| compound | space group | method | result |
|---|---|---|---|
| Zr3FeOs5 | R-3m, rhombohedral | PBE | net magnetization 0.0 Bohr magnetons per atom |
| Cs2AgGaBr6 | I-42m | HSEsol | computed E_g 4.2 eV |
| PrPtH5 | Pmc21, orthorhombic | r2SCAN | atomic volume 10 Å³ per atom |
| KSbO | P21/m, monoclinic | vdW-DF3-opt2 | atomic volume 24 Å³ per atom |